Computed values

* orthorhombic Ga2S2Se (space group Imm2, orthorhombic): hybrid DFT (HSE06) (remark: doubtful: it includes the strain energy of another functional's geometry) energy of formation -0.73 eV per atom
* rhombohedral Mo2Si3C5 (space group R3m, rhombohedral), -0.5% uniaxial strain along [0001]: DFT (r2SCAN) mean transverse strain 0.103 %
* triclinic ZnGa2STe3 (space group P1, triclinic): PET-OMat-S (machine-learned potential) volume 29.2 Å³ per atom
* orthorhombic YRuIr (space group Imma, orthorhombic): hybrid DFT (HSE06) density of states within about 0.2 eV of the Fermi level 0.704 states/eV per atom, shear modulus (Hill average) 42.85 GPa, Young's modulus (Hill average) 120.0 GPa, Poisson's ratio (Hill average) 0.400, longitudinal speed of sound in a polycrystal 4.611 km/s, transverse speed of sound in a polycrystal 1.884 km/s
* rhombohedral Sr2PtPd3 (space group R-3m, rhombohedral): DFT (r2SCAN) (remark: without LO-TO splitting) top optical phonon 211 cm⁻¹
* rhombohedral ordered Cd0.2Zn0.8Se0.2Te0.8 (space group R3m, rhombohedral): HISS+SOC calculated smallest direct gap 1.300 eV
* tetragonal HfSc3Ta4Ga4 (space group I4mm, tetragonal), -3% uniaxial strain along [100]: DFT-PBEsol (remark: doubtful) energy relative to the unstrained cell 14.33 meV/atom
* orthorhombic La2CuZnSi2 (space group Amm2, orthorhombic): DFT-PBEsol volume 21.3 Å³ per atom